crystal, space group, case, theory, result, experiment
monoclinic As2Se3, P21/c, (010) in-plane biaxial strain of +2.25%, TASK, computed minimum direct band gap 2.242 eV, "unstrained As2Se3 (phase not stated): smallest direct gap = 2.2 eV (single crystal, optical absorption and photoconduction)"
ZnN6, P21/c, -0.75% strain applied along the [010] axis, PBEsol+D3(BJ), computed minimum direct band gap 3.855 eV, -
B6P2AsSb3, P3m1, "-2.4% biaxial strain in the (10-10) plane, other dimensions held", HSE06, computed minimum direct band gap 1.030 eV; energy difference ΔE with respect to the unstrained lattice 20.50 meV/atom; mean in-plane stress σ_∥ (positive = tensile) -9.694 GPa, -
B7N5P2, I-4m2, under 20 GPa, HSE06, computed minimum direct band gap 1.909 eV, -